DFT results

formula & symmetry & functional & result & experiment \\
\hline
H$_4$Si$_3$O$_4$ & P2$_1$ & r²SCAN+D4 & crystal density 1.87 g/cm^3; energy relative to competing phases 37 meV per atom & - \\
Re2Pd3 & R-3m & r2SCAN & crystal density 15.69 g/cm^3; energy relative to competing phases 152 meV per atom; E$_{coh}$ 5.36 eV atom⁻¹; DOS at the Fermi level 0.96 per eV per atom & - \\
chalcopyrite CuInS$_2$ & I$\bar{4}$2d & r2SCAN & crystal density 4.75 g/cm^3; energy relative to competing phases -42 meV per atom; E$_{coh}$ 3.69 eV atom⁻¹ & density 4.74 g/cm³ (roquesite, chalcopyrite type, from X-ray cell) \\
Sc$_7$Ge$_3$S$_4$ & I4/mmm & r2SCAN & crystal density 4.09 g/cm^3; energy relative to competing phases 22 meV per atom; E$_{coh}$ 5.30 eV atom⁻¹; DOS at the Fermi level 0.27 per eV per atom & - \\
Nb$_2$PSe$_2$ & R$\bar{3}$m & r2SCAN & crystal density 6.11 g/cm^3; energy relative to competing phases 118 meV per atom; E$_{coh}$ 5.19 eV atom⁻¹; DOS at the Fermi level 0.71 per eV per atom & - \\
Cs$_3$Na$_2$Ti$_8$O$_{18}$ & Pm & r2SCAN & crystal density 4.14 g/cm^3; energy relative to competing phases 48 meV per atom; E$_{coh}$ 5.97 eV atom⁻¹; DOS at the Fermi level 0.22 per eV per atom & - \\
Ni$_7$PtSi$_8$ & P$\bar{1}$ & r2SCAN & crystal density 6.99 g/cm^3; energy relative to competing phases 6 meV per atom; E$_{coh}$ 5.22 eV atom⁻¹; DOS at the Fermi level 0.27 per eV per atom & - \\
MoSi$_{63}$ & P$\bar{4}$3m & r2SCAN & crystal density 2.39 g/cm^3; energy relative to competing phases 66 meV per atom; E$_{coh}$ 4.64 eV atom⁻¹ & - \\
Mo$_2$O$_3$ & Pbcn & r²SCAN+U & crystal density 6.69 g/cm^3; energy relative to competing phases 8 meV per atom & - \\
TiNb2S6 & P-3m1 & r²SCAN+rVV10 & crystal density 4.05 g/cm^3; energy relative to competing phases 3 meV per atom; E$_{coh}$ 5.42 eV atom⁻¹; DOS at the Fermi level 0.11 per eV per atom & - \\
FrCsS & Pnma & rev-vdW-DF2 & crystal density 5.27 g/cm^3; energy relative to competing phases 10 meV per atom & - \\
MoPt3 & I4/mmm & r2SCAN & crystal density 18.63 g/cm^3; energy relative to competing phases 34 meV per atom; E$_{coh}$ 5.95 eV atom⁻¹; DOS at the Fermi level 0.66 per eV per atom & - \\
Ba$_3$MgIr$_2$ & Cmcm & r²SCAN+rVV10 & crystal density 6.86 g/cm^3; E$_{coh}$ 4.03 eV atom⁻¹; DOS at the Fermi level 0.655 per eV per atom & - \\
Al2TeO6 & P-31m & r2SCAN & crystal density 5.53 g/cm^3; energy relative to competing phases 90 meV per atom; E$_{coh}$ 5.23 eV atom⁻¹ & - \\
Ti$_2$GeMo(PO$_4$)$_6$ & R3 & r²SCAN+U+rVV10 & crystal density 3.18 g/cm^3 & - \\
BaYAc2SbTe3 & P4/mmm & r²SCAN+rVV10 & crystal density 6.72 g/cm^3; energy relative to competing phases 67 meV per atom; E$_{coh}$ 4.78 eV atom⁻¹; DOS at the Fermi level 0.36 per eV per atom & - \\